First-principles data

r²SCAN gives BaAgP3O9 [P212121] an elastic shear modulus of 17.9 GPa, a tensile modulus of 46.9 GPa, a lateral contraction ratio ν of 0.31, a density of 3.95 g/cm³, a bulk modulus of 39.9 GPa and a universal anisotropy factor AU of 0.69.

r2SCAN+rVV10 gives Mo2NbSe2Te4 [#160] an elastic shear modulus of 27.1 GPa, a tensile modulus of 66.3 GPa, a lateral contraction ratio ν of 0.23, a density of 7.19 g/cm³, a bulk modulus of 31.8 GPa and a universal anisotropy factor AU of 2.7.

r2SCAN+U gives CoLaMnO7Sr2 [#8] an elastic shear modulus of 79.8 GPa, a tensile modulus of 203 GPa, a lateral contraction ratio ν of 0.28, a density of 6.06 g/cm³, a bulk modulus of 151 GPa and a universal anisotropy factor AU of 0.13.

r²SCAN predicts that CsCl-type GdAg [Pm-3m] has an elastic shear modulus of 28.0 GPa, a tensile modulus of 73.9 GPa, a lateral contraction ratio ν of 0.32, a density of 8.99 g/cm³, a bulk modulus of 68.1 GPa and a universal anisotropy factor AU of 0.26.

r2SCAN+rVV10 predicts that C26H28O2S4 [#2] has an elastic shear modulus of 6.3 GPa, a tensile modulus of 16.2 GPa, a lateral contraction ratio ν of 0.30, a density of 1.49 g/cm³, a bulk modulus of 11.9 GPa and a universal anisotropy factor AU of 4.6.

r²SCAN predicts that Pd2AuZn9 [P4/mmm] has an elastic shear modulus of 34.1 GPa, a tensile modulus of 93.8 GPa, a lateral contraction ratio ν of 0.38, a density of 9.74 g/cm³, a bulk modulus of 126 GPa and a universal anisotropy factor AU of 3.7.

r²SCAN predicts that Cu2MgF8 [P21/c] has an elastic shear modulus of 22.1 GPa, a tensile modulus of 56.3 GPa, a lateral contraction ratio ν of 0.27, a density of 3.85 g/cm³, a bulk modulus of 37.9 GPa and a universal anisotropy factor AU of 2.1.

r²SCAN predicts that SrCuVO4(OH) [P212121] has an elastic shear modulus of 39.3 GPa, a tensile modulus of 100 GPa, a lateral contraction ratio ν of 0.28, a density of 4.39 g/cm³, a bulk modulus of 70.6 GPa and a universal anisotropy factor AU of 0.47.